We ran LDA on AlB5N4P2 [P3m1] and found that its E_form is -0.44 eV/atom.

We ran SevenNet-l3i5 (machine-learned potential) on N2OCl [R-3m] (remark: doubtful: it includes the strain energy of another functional's geometry) and found that its E_form is 1.89 eV/atom.

When ScBN2 [R3m] is calculated with LDA (remark: doubtful: it includes the strain energy of another functional's geometry), the E_form is -1.01 eV/atom.

We ran rev-vdW-DF2 on CoBN2 [P-6m2] and found that its E_form is 0.09 eV/atom.

We ran r²SCAN+rVV10 on SnPtTe4 [C2/m] (remark: doubtful: it includes the strain energy of another functional's geometry) and found that its E_form is -0.26 eV/atom.

When Fe5Pt3Ni2 [P4/mmm] is calculated with PET-OMat-S (machine-learned potential), the E_form is -0.14 eV/atom.

We ran LDA on Ni2Ge (dinickel germanide) [P63/mmc] (remark: doubtful: it includes the strain energy of another functional's geometry) and found that its E_form is -0.33 eV/atom. In the lab, Ni2Ge (Pnma) shows a formation enthalpy of -110.1 kJ/mol.

We ran PBE on Ni2HgSn [P-6m2] and found that its E_form is -0.03 eV/atom.